First-principles data

- lead yttrium tantalum oxide Pb2YTaO6 (space group C2/c): r2SCAN meta-GGA volume 14.5 Å³ per atom
- Cr2GaN (space group P63/mmc): r2SCAN meta-GGA net magnetic moment 0.00 μB per atom
- calcium beryllium telluride CaBe2Te2 (space group R-3m), (11-26) surface plane: r²SCAN+rVV10 surface energy 0.51 J/m²
- filled skutterudite PrFe4As12: r2SCAN meta-GGA shear modulus 97 GPa, Young's modulus 229 GPa
- MgZnAlO2(BO3) (space group Pmc21): r2SCAN meta-GGA bulk modulus 188 GPa
- Ni2Pd3Pt intermetallic (space group P4/mmm): r2SCAN meta-GGA volume 13.7 Å³ per atom
- tantalum molybdenum carbide TaMoC (space group P-3m1): r2SCAN meta-GGA density 12.19 g/cm³, energy above competing phases 63 meV/atom, cohesive energy 7.47 eV/atom, states at Fermi level 0.37 per eV per atom
- lithium iron niobium oxide Li4FeNb3O12 (space group R3): r2SCAN meta-GGA (remark: the magnetic order is undecided) net magnetic moment 0.15 μB per atom